Calculated properties

At the r2SCAN level, an O atom (bonded to 1 In, 1 Ga and 2 Zn; 3.68 Å from the defect) at interstitial H (charge +1; as a hydroxyl; nearest metals Zn at 2.5 Å, In at 2.6 Å, Ga at 2.9 Å, Zn at 2.9 Å and Zn at 3.1 Å) in a-InGaZnO$_4$ obtained at a quenching rate of 3 K ps⁻¹ (remark: such values missed their lab check; a learned potential made the glass; includes a lasting rearrangement of the glass) shows a C_Q (e²qQ/h) of ¹⁷O of -1.76 MHz and an electric field gradient asymmetry parameter of 0.84.